r2SCAN gives a Ga atom (bonded to 4 O; 3.34 Å from the defect) at interstitial H (charge +1; as a hydroxyl; nearest metals In at 2.6 Å, Zn at 2.7 Å, Zn at 2.7 Å, Zn at 2.7 Å and Ga at 3.3 Å) in low-density a-InGaZnO<sub>4</sub> model with ρ = 5.24 g·cm⁻³ (remark: such values missed their lab check; a learned potential made the glass) a gallium-71 quadrupolar coupling C_Q of 13.7 MHz and an EFG asymmetry parameter η of 0.85.
r2SCAN predicts that an O atom (bonded to 3 In and 1 Zn; 3.08 Å from the defect) at an O vacancy (charge 0; the missing O was bonded to 3 In; nearest metals In at 1.3 Å, In at 1.9 Å, In at 2.5 Å, In at 3.6 Å and In at 3.6 Å) in amorphous In-Ga-Zn oxide (In:Ga:Zn = 10:1:1) (remark: such values missed their lab check; a learned potential made the glass; includes a lasting rearrangement of the glass) has an oxygen-17 quadrupolar coupling C_Q of 2.34 MHz and an EFG asymmetry parameter η of 0.47.
scalar-relativistic r2SCAN predicts that a free pair of neutral aluminum and tin atoms (classical trajectories on the repulsive branch of the lowest potential curve found, at the stated c.m. energy) (remark: not checked against measurements; the basis may hold a barely bound electron too tightly) has a momentum-transport cross section for collisions at 3000 eV of 0.558 Å².
optB88-vdW//rev-vdW-DF2 predicts that the elementary step CCO* + * → CO* + C* on Mo(321) (remark: the same calculation in rev-vdW-DF2 missed its lab check) has an E<sub>a</sub> from the adsorbed reactant of 0.85 eV.
rev-vdW-DF2//r2SCAN+rVV10 predicts that SiCl4 adsorbed on Si(100)-(2×1):H with one H per dimer atom (1.18 nm² supercell) (remark: not checked against measurements) has a molecular adsorption energy (negative if bound) of -0.30 eV.
a mean-field microkinetic model on rev-vdW-DF2 (worse than guessing on published processes) gives the thermal ALD recipe for NiSi<sub>2</sub> on silicon-terminated NiSi<sub>2</sub>(111) with NiCl<sub>2</sub>·TMEDA dosed before SiH<sub>2</sub>I<sub>2</sub> (doses: 10 Pa for 2 s then 100 Pa for 10 s, with 5 s purges, tmeda: tetramethylethylenediamine) (remark: this model missed its lab check; growth from the precursor alone may be false; the model has no sink for the precursor's carbon, so any that stays limits growth; saturation is unsure, as dense layers rebuild the surface; self-limited growth, off the film's composition) a net growth per cycle of nickel at a deposition temperature of 300 °C of 0.24 atoms/nm², a net growth per cycle of silicon at a deposition temperature of 300 °C of 0.12 atoms/nm², a net growth per cycle of nickel at a deposition temperature of 400 °C of 1.4 atoms/nm² and a net growth per cycle of silicon at a deposition temperature of 400 °C of 0.60 atoms/nm².
r2SCAN+rVV10 gives the 180° domain wall on (100) in polar orthorhombic (Pca21) Hf<sub>0.5</sub>Zr<sub>0.5</sub>O<sub>2</sub> (with the tetragonal pattern kept and the polar layers in register, cations ordered in planes that alternate along b) (remark: not checked against measurements) a domain-wall energy of 246.7 mJ/m², an areal energy barrier for the whole domain wall to move by one step, oxygen not leaving its cation tetrahedron of 90.9 mJ/m², a ΔP across the domain wall with O confined to its cation tetrahedron of 108.1 μC/cm² and an expansion normal to the domain wall of 2 pm.
rev-vdW-DF2//r2SCAN+rVV10 predicts that the reaction [C6H17N2Si]* + Ru(tmm)(CO)3 → [C6H17N2Si]Ru(tmm)(CO)2* + CO (Ru(tmm)(CO)3 = tricarbonyl(trimethylenemethane)ruthenium) at a full inhibitor layer of bis(dimethylamino)dimethylsilane (bound by SiMe2(NMe2)2 → SiC6H17N2* + ½ H2; 1.9 per nm²) on bare (0001) face of ruthenium (1.57 nm² supercell) (remark: not checked against measurements) has an adsorbed-product state energy with respect to the isolated reactants of 0.95 eV and a reaction energy to the fully separated products, referenced to the separated reactants of 0.97 eV.
optB88-vdW//rev-vdW-DF2 predicts that the reaction RuF* + H* → Ru* + HF* on Al-terminated RuAl(100) (remark: this method puts whole depositions too far uphill) has a ΔE<sub>rxn</sub> (species adsorbed separately) of 1.26 eV.
PBEsol + Landauer transport predicts that the Σ5 (001) twist grain boundary in CsCl-type NiAl (remark: the same calculation in r2SCAN missed its lab check on pure metals' clean boundaries) has a Sharvin-corrected specific resistance of 1.10 fΩ m², a 1 − T̄ (T̄ = mean electron transmission probability) of 52.3 % and an area-normalized Landauer conductance of 0.4736 ×10¹⁵ S/m².
ωB97M-V//r2SCAN+rVV10 predicts that the reaction N-H* + SiMe2(NMe2)2 → N-SiMe(NMe2)2* + CH4 (first ligand exchange) on β-Si<sub>3</sub>N<sub>4</sub>(0001) with 6.0 surface NH<sub>2</sub> and 6.0 surface NH species per square nanometre (1.50 nm² surface cell) (remark: not checked against measurements) has an E<sub>ads</sub> of the unreacted molecule (negative = bound) of -0.64 eV, a reaction energy with both reactants and products at infinite separation of -1.17 eV, a reaction energy from separated reactants to adsorbed products, before desorption of -1.40 eV and a product desorption energy of 0.22 eV.
r2SCAN gives W at the Ru(0001)/O-terminated α-quartz SiO<sub>2</sub>(0001) coincidence interface (one solute per 0.82 nm² of interface, lattice-matched at 13:4 surface cells with a 13.9° twist, mismatch strain of -0.9% and -0.9% taken up by SiO<sub>2</sub>) (remark: not checked against measurements; an idealized interface, with no sites tried inside the SiO2; the fracture surfaces are metastable; the bare oxygen-rich face may have a lower form) an E<sub>seg</sub>,FS (solute, bulk Ru substitutional site to Ru fracture surface, negative if bound) of -0.37 eV.
transition-state theory on ωB97M-V//r2SCAN+rVV10 gives the reaction C5H9O2* + H* → tBuCOOH at a full inhibitor layer of pivalic acid (bound by tBuCOOH + OH* → C5H9O2* + H2O; 3.6 per nm²) on a-Al<sub>2</sub>O<sub>3</sub> with an OH site density of 7.2 sites/nm² (1.11 nm² supercell) (remark: r2SCAN+rVV10 missed its lab check on layers' densities and losses; one patch of a glass that a learned potential made; the loss may only thin the layer; the slab has a lower form) a log10 of the net rate per site in s⁻¹ at 150 °C, for this reaction in the absence of competing ones of -0.4, a log10 of the net rate per site in s⁻¹ at 250 °C, for this reaction in the absence of competing ones of 3.3, a log10 of the net rate per site in s⁻¹ at 350 °C, for this reaction in the absence of competing ones of 5.6 and a log10 of the net rate per site in s⁻¹ at 450 °C, for this reaction in the absence of competing ones of 6.9.
RPBE predicts that a regular Zn-O bond near the boundary between an amorphous SiO<sub>2</sub> layer and its amorphous InGaZnO<sub>4</sub> underlayer (model 2) (0.1 Å into the amorphous SiO2 from interface 1, total charge 0, reaction: Zn-O + H2O → Zn-OH + H-O) (remark: one path at one site in one model; the start is hardly a minimum; not checked against measurements) has a reaction energy ΔE<sub>r</sub> (E<sub>FS</sub> − E<sub>IS</sub>) of -0.72 eV.
r2SCAN+rVV10 predicts that layered hexagonal (held flat) GaN with Sc on 50% of the cation sites (clamped to the wurtzite phase's (0001) plane at -1% biaxial strain, one quasi-random Ga24Sc24N48 cell) has a mean Ga charge state from Bader partitioning, positive for electron loss of 1.67 e, a mean Sc charge state from Bader partitioning, positive for electron loss of 1.87 e and a mean N charge state from Bader partitioning, positive for electron loss of -1.77 e.
r2SCAN+rVV10 gives the reaction Si-C + HCl → Si-Cl + H-C of one molecule with one Si-C bond in amorphous organosilicate dielectric (SiCOH) with a CH<sub>2</sub> bridge fraction of 0.25 (model composition Si<sub>32</sub>C<sub>16</sub>O<sub>48</sub>H<sub>32</sub>) (lowest located in a site search for this bond type) (remark: this method missed its lab check on reaction energies; the glass is a bond-switching model) an E(product) − E(empty glass) − E(free molecule) of -1.08 eV.
B3LYP-D4/C-PCM gives the fourth transition state in the aqueous cleavage of the Si-O bond of Si(OH)F2-OSiH3 (a cluster model of SiO2) by F⁻ with NH4⁺ (3 further explicit waters, etchant at 1 mol/L, its parts already together, associative path; at this point: Si-O breaks) (remark: the vibrations don't confirm a saddle) a Si–O_LG distance (LG: leaving group) of 2.148 angstrom.
a collision-limit estimate on r2SCAN-D4//PBE0-D3(BJ) gives the gas-phase reaction YCp3(NH3) → YCp3 + NH3 (remark: not checked against measurements) an upper-bound log10 k(p→∞) at 200 °C, with k in s⁻¹ of 8.5, an upper-bound log10 k(p→∞) at 300 °C, with k in s⁻¹ of 9.9 and an upper-bound log10 k(p→∞) at 400 °C, with k in s⁻¹ of 10.9.
RPBE-D3//r2SCAN+rVV10 predicts that clean monoclinic HfO<sub>2</sub>(-111) substrate after CH<sub>2</sub> adsorption (molecular adsorbate, areal density 0.76 nm⁻²) (remark: not checked against measurements; a bond of the surface opens) has an adsorption energy (negative if bound) of -2.99 eV.
RPBE gives an isolated Co adatom on Co(0001) biaxially stretched by 3% (remark: not checked against measurements) a lowest hopping diffusion barrier of 0.138 eV.
scalar-relativistic ωB97M-V gives an isolated pair of neutral O and V atoms (lowest electronic state found, head-on collision, by centre-of-mass energy) (remark: not checked against measurements) a closest-approach distance at 1 eV of 1.192 angstrom, a closest-approach distance at 3 eV of 1.156 angstrom, a closest-approach distance at 10 eV of 1.064 angstrom, a closest-approach distance at 30 eV of 0.918 angstrom, a closest-approach distance at 100 eV of 0.726 angstrom and a closest-approach distance at 300 eV of 0.555 angstrom.
transition-state theory on ωB97M-V//r2SCAN+rVV10 gives the reaction [C2H3O2]* + Ru(chd)(CO)3 → [C2H3O2]Ru(chd)(CO)2* + CO (Ru(chd)(CO)3 = tricarbonyl(1,3-cyclohexadiene)ruthenium) at a full inhibitor layer of acetic acid (bound by AcOH + OH* → C2H3O2* + H2O; 3.4 per nm²) on a-SiO<sub>2</sub> with an OH site density of 4.1 sites/nm² (surface cell area 1.45 nm², p = 10 Pa) (remark: not checked against measurements; from a constrained structure, not a true saddle; one patch of a glass that a learned potential made; the slab has a lower form; with estimated vibrations) a log10 of the net rate per site in s⁻¹ at 150 °C, for this reaction in the absence of competing ones of -11.8, a log10 of the net rate per site in s⁻¹ at 250 °C, for this reaction in the absence of competing ones of -9.6 and a log10 of the net rate per site in s⁻¹ at 350 °C, for this reaction in the absence of competing ones of -8.1.
LAK on r2SCAN geometries predicts that an O atom (neighbours Zn at 2.01 Å (which has 4 O), In at 2.11 Å (5 O), In at 2.11 Å (6 O); 2.48 Å from the defect) at an O vacancy holding one H (charge -1; as H on metal; the missing O was bonded to 3 In and 1 Zn; nearest metals Zn at 1.8 Å, In at 1.8 Å, In at 2.2 Å, Zn at 2.9 Å and In at 3.2 Å) in amorphous ternary oxide containing indium and zinc in a mole ratio of 2 to 1 (remark: such values missed their lab check; a learned potential made the glass; it may ionize in a larger cell; metals trap two of the electrons, and in HSE06 such forms are almost never as stable as charge +1; the sign means little, as η is near 1) has an oxygen-17 quadrupolar coupling C_Q of -3.60 MHz and an EFG asymmetry parameter η of 0.93.
CCSD(T)//ωB97X-D3(BJ) gives the gas-phase dissociative ionization e⁻ + Te(OH)(OiPr) → Te(OiPr) + OH⁺ + 2 e⁻ (remark: not checked against measurements) a thermodynamic threshold energy at 0 K of 15.83 eV.